First-principles data

post-reaction complex for the gas-phase ligand metathesis In(CH$_{3}$)$_{3}$ + BH$_{3}$ → InH(CH$_{3}$)$_{2}$ + BH$_{2}$CH$_{3}$, singlet by ωB97M-V//ωB97X-D3(BJ) (remark: not checked against measurements) => enthalpy at 298 K relative to the separated reactants -144.2 kJ/mol